{"compound": "InGaZnO4 in a low-density amorphous state at 5.24 g/cm³", "system": "Ga atom (bonded to 4 O; 3.43 Å from the defect) at an O vacancy (charge +2; the missing O was bonded to 1 Ga and 2 Zn; nearest metals Zn at 2.1 Å, Zn at 3.1 Å, Zn at 3.3 Å, Zn at 3.4 Å and In at 3.4 Å)", "method": "LAK on r2SCAN geometries", "remark": "such values missed their lab check; a learned potential made the glass; includes a lasting rearrangement of the glass", "quadrupole coupling C_Q of ⁷¹Ga [MHz]": -8.2}